orthorhombic Al$_{3}$Ir$_{2}$RhRu$_{3}$Ti$_{3}$ (Imm2) / LDA (remark: doubtful: the gap is so narrow that the bands may be crossed or inverted) / theoretical VBM–CBM gap: 0.0 eV
tetragonal GeLi$_{2}$MgS$_{4}$ (I$\bar{4}$) / HSE06 / theoretical VBM–CBM gap: 4.1 eV
MgS2 (Pnnm), on the lattice of MgSe2 / DD-r2SCANH / theoretical VBM–CBM gap: 3.2 eV
orthorhombic C$_{3}$MoNTi$_{3}$ (Amm2) / HSE06 / theoretical VBM–CBM gap: 0.0 eV
tetragonal AuRu (P4/nmm), lattice fixed to that of NiAu / HSE06 (remark: doubtful: it relaxed to a cell whose proportions differ from the given one's by over 8%) / theoretical VBM–CBM gap: 0.0 eV
monoclinic SbScSe$_{3}$ (P2$_{1}$/m), +2% [100] uniaxial strain, lateral dimensions fixed / DD-RSH-CAM / theoretical VBM–CBM gap: 1.2 eV
CrB-type ScSi (Cmcm), -3% uniaxial strain along [010], other dimensions held / HSE06 / theoretical VBM–CBM gap: 0.0 eV; vs lab value: unstrained ScSi (Cmcm): band gap = 0 eV (metallic, no gap)
half-Heusler TiIrAs (F-43m), +0.5% biaxial strain in the (001) plane / PBEsol / theoretical VBM–CBM gap: 0.8 eV